First-principles data

We ran DD-RSH-CAM on substitutional Rh on the Zn site (Rh_Zn) in zinc telluride (F-43m) (remark: this charge state isn't settled) and found that its distance from the Rh atom to its nearest neighbour, Te (charge -2) is 2.54 Å and its displacement of the Rh atom from the lattice site (charge -2) is 0.14 Å.